Calculated properties

compound	symmetry	case	method	remark	result
Li2TaNbO6	R3, no. 146	Mo(Ta) center, 1 out of 4	DFT (PBEsol)	doubtful	net spin moment of the cell 0.333 μB; largest spin moment on one atom 0.129 μB
M'-YTaO4	P2/c	Hf substituting for Y, 25% Hf	DFT (PBE)	-	net spin moment of the cell 1 μB; largest spin moment on one atom 0.127 μB
half-Heusler YAuSn	-	Y(Au) (q = 0) center, 24 atoms per supercell	DFT (PBEsol)	doubtful	net spin moment of the cell 0.145 μB; largest spin moment on one atom 0.024 μB
InAl2P3	I-4m2, no. 119	Ge(In) center, 1 out of 5	DFT (PBE)	doubtful: the moment doesn't fit the electron count, so bands are partly filled on this k-mesh	net spin moment of the cell 0.795 μB; largest spin moment on one atom 0.095 μB
CaF2	Fm-3m, no. 225	O(F) center, 1 out of 32	DFT (PBEsol)	-	net spin moment of the cell 1 μB; largest spin moment on one atom 0.789 μB
GeSi4	R-3m, no. 166	Mg(Si) center (site 4 of 4), 4.17% Mg-doped	DFT (PBEsol)	doubtful: the moment doesn't fit the electron count, so bands are partly filled on this k-mesh	net spin moment of the cell 0.744 μB; largest spin moment on one atom 0.047 μB
Y2ScInN4	R3m	C substituting for N (next to 3 In and 3 Y), 25% C	DFT (PBE)	doubtful: the moment doesn't fit the electron count, so bands are partly filled on this k-mesh	net spin moment of the cell 0.657 μB; largest spin moment on one atom 0.548 μB
In2AlSb2As	P3m1	Cd substituting for In (next to 3 As and 1 Sb), 25% Cd	r2SCAN meta-GGA	doubtful	net spin moment of the cell 0.001 μB; largest spin moment on one atom 0.000 μB
MgCdS2	I-42d, no. 122	v(Cd) (q = 0) center, 32 atoms per supercell	DFT (PBEsol)	-	net spin moment of the cell 2 μB; largest spin moment on one atom 0.286 μB
alpha-AlF3	R-3c	neutral F vacancy, 32-atom cell	DFT-LDA	-	net spin moment of the cell 1 μB; largest spin moment on one atom 0.539 μB
MgCdTe2	P3m1, no. 156	v(Mg) (q = 0) center, 36 atoms per supercell	DFT (PBEsol)	doubtful	net spin moment of the cell 0.273 μB; largest spin moment on one atom 0.037 μB
HfSi3O8	P2/m	N substituting for O (site 2 of 4), 12.5% N	DFT-LDA	-	net spin moment of the cell 0.949 μB; largest spin moment on one atom 0.459 μB
rhombohedral BiFeO3	R3c, no. 161	v(Fe) (q = 0) center, 30 atoms per supercell	r2SCAN meta-GGA	doubtful: the moment doesn't fit the electron count, so bands are partly filled on this k-mesh	net spin moment of the cell 1.31 μB; largest spin moment on one atom 3.787 μB
3R-MoTe2	-	Fe(Mo) center, 14.3% Fe-doped	DFT-LDA	doubtful: the moment doesn't fit the electron count, so bands are partly filled on this k-mesh	net spin moment of the cell 1.803 μB; largest spin moment on one atom 1.546 μB
Na3AlP2	C2/c, no. 15	v(Al) (q = 0) center, 24 atoms per supercell	LAK	-	net spin moment of the cell 3 μB; largest spin moment on one atom 0.296 μB
ScAlN2	P3m1, no. 156	Ge(N) center (next to 3 Al and 1 Sc), 1 out of 18	vdW-DF2	-	net spin moment of the cell 1 μB; largest spin moment on one atom 0.465 μB
AlGaAs2	I-4m2, no. 119	Si(Al) center, 1 out of 8	DFT (PBE)	doubtful	net spin moment of the cell 0.085 μB; largest spin moment on one atom 0.010 μB
Nb2O5	Pbam, no. 55	N(O) center (site 2 of 3), 1 out of 20	r2SCAN meta-GGA	-	net spin moment of the cell 1 μB; largest spin moment on one atom 0.563 μB
2H-WS2	-	Ga(W) center, 1-in-8 doping, with +4.5% equibiaxial strain parallel to (0001)	DFT (PBE)	doubtful	net spin moment of the cell 0.128 μB; largest spin moment on one atom 0.035 μB
Sr2GaTaO6	I4/m	N substituting for O (6-fold site), 1 in 24	DFT (PBE)	doubtful	net spin moment of the cell 1.001 μB
Y2CN3Br	Cmmm, no. 65	Ge(N) center (next to 4 Y), 1 out of 12	DFT (PBE)	-	net spin moment of the cell 0.999 μB; largest spin moment on one atom 0.196 μB
Zn3S2Se	P3m1	neutral Zn vacancy (site 2 of 6), 36-atom cell	DFT (PBEsol)	doubtful: the moment doesn't fit the electron count, so bands are partly filled on this k-mesh	net spin moment of the cell 0.623 μB; largest spin moment on one atom 0.058 μB
Mg3Al2O6	R3m, no. 160	v(Al) (q = 0) center (6-fold site), 44 atoms per supercell	r2SCAN meta-GGA	-	net spin moment of the cell 2.999 μB; largest spin moment on one atom 0.445 μB
Sc2O2S	P63/mmc, no. 194	Ti(Sc) center, 1 out of 12	DFT (PBE)	doubtful	net spin moment of the cell 0.975 μB